{"compound": "underdense amorphous InGaZnO4 of density 5.24 g/cm³", "system": "O atom (bonded to 2 In and 2 Zn; 3.52 Å from the defect) at an O vacancy (charge 0; the missing O was bonded to 1 In, 2 Ga and 1 Zn; nearest metals Zn at 1.7 Å, Ga at 1.8 Å, Ga at 1.9 Å, In at 2.5 Å and Zn at 3.7 Å)", "method": "HSE06 on r2SCAN geometries", "remark": "such values missed their lab check; a learned potential made the glass", "¹⁷O C_Q [MHz]": -3.53}
{"compound": "a-In–Ga–Zn–O with cation ratio In:Ga:Zn = 4:2:3", "system": "O atom (bonded to 2 In, 1 Ga and 1 Zn at 1.89 to 2.26 Å), sample 4, generated by quenching, no defect introduced", "method": "LAK on r2SCAN geometries", "remark": "such values missed their lab check; a learned potential made the glass", "¹⁷O C_Q [MHz]": 2.53}
{"compound": "a-In–Ga–Zn–O with cation ratio In:Ga:Zn = 1:1:2", "system": "O atom (bonded to 3 In and 1 Zn at 1.94 to 2.34 Å), sample 1, generated by quenching, no defect introduced", "method": "LAK on r2SCAN geometries", "remark": "such values missed their lab check; a learned potential made the glass", "¹⁷O C_Q [MHz]": -2.57}
{"compound": "a-In–Ga–Zn–O with cation ratio In:Ga:Zn = 2:1:3", "system": "O atom (neighbours Zn at 2.01 Å (which has 4 O), Zn at 2.04 Å (5 O), In at 2.12 Å (5 O), In at 2.15 Å (5 O); 2.12 Å from the defect) at an O vacancy (charge +2; the missing O was bonded to 1 In, 1 Ga and 2 Zn; nearest metals Zn at 1.8 Å, In at 2.1 Å, Zn at 2.5 Å, Ga at 2.7 Å and Zn at 3.1 Å)", "method": "r2SCAN", "remark": "such values missed their lab check; a learned potential made the glass; includes a lasting rearrangement of the glass", "¹⁷O C_Q [MHz]": 3.45, "electric field gradient asymmetry parameter": 0.59}
{"compound": "a-In–Ga–Zn–O with cation ratio In:Ga:Zn = 1:3:2", "system": "O atom (bonded to 1 Ga and 3 Zn; 3.37 Å from the defect) at interstitial H (charge -1; as a hydroxyl; nearest metals Ga at 2.4 Å, Zn at 2.6 Å, In at 2.9 Å, Zn at 3.0 Å and Zn at 3.0 Å)", "method": "HSE06 on r2SCAN geometries", "remark": "such values missed their lab check; a learned potential made the glass; metals trap two of the electrons, and in HSE06 such forms are almost never as stable as charge +1; includes a lasting rearrangement of the glass; the sign means little, as η is near 1", "¹⁷O C_Q [MHz]": -3.67}
{"compound": "a-In–Ga–Zn–O with cation ratio In:Ga:Zn = 2:1:1", "system": "O atom (bonded to 1 In, 1 Ga and 2 Zn; 3.51 Å from the defect) at interstitial H (charge +1; as a hydroxyl; nearest metals Zn at 2.4 Å, In at 2.6 Å, Zn at 2.6 Å, Ga at 2.7 Å and In at 2.8 Å)", "method": "r2SCAN", "remark": "such values missed their lab check; a learned potential made the glass; includes a lasting rearrangement of the glass", "¹⁷O C_Q [MHz]": 4.55, "electric field gradient asymmetry parameter": 0.43}
{"compound": "a-In–Ga–Zn–O with cation ratio In:Ga:Zn = 3:1:2", "system": "O atom (of a hydroxyl; neighbours Ga at 1.94 Å (which has 5 O), In at 2.26 Å (7 O); H at 0.975 Å; 0.97 Å from the defect) at interstitial H (charge -1; as a hydroxyl; nearest metals Ga at 2.4 Å, In at 2.6 Å, Zn at 2.7 Å, In at 2.7 Å and In at 2.9 Å)", "method": "LAK on r2SCAN geometries", "remark": "such values missed their lab check; a learned potential made the glass; metals trap two of the electrons, and in HSE06 such forms are almost never as stable as charge +1; includes a lasting rearrangement of the glass", "¹⁷O C_Q [MHz]": -6.84, "electric field gradient asymmetry parameter": 0.76}
{"compound": "a-In–Ga–Zn–O with cation ratio In:Ga:Zn = 2:3:1", "system": "O atom (bonded to 1 In, 1 Ga and 1 Zn; 2.08 Å from the defect) at an O vacancy holding two H (charge +2; as one H on metal and a hydroxyl; the missing O was bonded to 2 In, 1 Ga and 1 Zn; nearest metals Ga at 1.8 Å, In at 2.2 Å, Zn at 2.5 Å, In at 2.5 Å and In at 3.6 Å)", "method": "HSE06 on r2SCAN geometries", "remark": "such values missed their lab check; a learned potential made the glass", "¹⁷O C_Q [MHz]": 4.53}